At the HSE level, HfZrTaN<sub>3</sub> (hafnium zirconium tantalum nitride) (space group No. 15) (remark: doubtful: the cell and its end members may not have kept one structure) shows an enthalpy of mixing ΔH<sub>mix</sub> from the Immm end members Hf<sub>2</sub>TaN<sub>3</sub> and Zr<sub>2</sub>TaN<sub>3</sub> of -1.718 meV per atom.